First-principles data

Formula; System; Theory; Remark; Result
the aqueous cleavage of the Ge-Te bond of GeH2(OH)-TeGeH3 (a cluster model of GeTe) by HBr; 3 further explicit waters, etchant at 1 mol/L, its parts already together, direct path with no adduct; ωB97M-V/C-PCM//B3LYP-D4; "this method missed its lab check; the vibrations don't confirm a saddle"; ΔG(separated reactants → TS, 25 °C) for concerted Ge–Br formation and Ge–Te cleavage 70.7 kJ/mol
Si-Cl cleavage reaction between the OH⁻ anion and halogen-etched silicon in aqueous media (cluster model: Si(SiH₃)₃-Cl); reactants plus 3 explicit H2O, etchant conc. 1 M, direct non-adduct route; r2SCAN-D4/SMD//B3LYP-D4; "this method missed its lab check; in ωB97M-V/SMD it lies below a neighboring minimum, so is no barrier from that side"; free energy of activation for Si–O bond formation with Si–Cl bond cleavage and 2 hydrogen transfers at 25 °C, measured from the isolated reactants 31.8 kJ/mol
the aqueous cleavage of the Ge-Te bond of GeH2(OH)-TeGeH3 (a cluster model of GeTe) by H3PO4; 3 further explicit waters, etchant at 1 mol/L, direct path with no adduct; PBE0-D3(BJ)/SMD//B3LYP-D4; "this method missed its lab check; the vibrations don't confirm a saddle"; ΔG(separated reactants → TS, 25 °C) for concerted Ge–O formation and Ge–Te cleavage 70.9 kJ/mol